Computed values

[rev-vdW-DF2] CHNH(ads) → HCN(ads) + H(ads) on Al/Cu-terminated η2-CuAl(001) in the b < c < a axis setting: N-H distance in the transition state (breaking bond) = 1.51 Å, magnitude of the transition state's imaginary frequency (rigid slab) = 1087 cm-1, net Bader charge on the adsorbate in the transition state = -1.33 e, zero-point correction to the forward barrier = -0.23 eV
[rev-vdW-DF2] the reaction NH2* → NH* + H* on Sc/Si-terminated ScSi(010) (axes c < a < b): N-H distance in the transition state (breaking bond) = 1.66 Å, magnitude of the transition state's imaginary frequency (rigid slab) = 1175 cm-1, net Bader charge on the adsorbate in the transition state = -1.32 e, zero-point correction to the forward barrier = -0.23 eV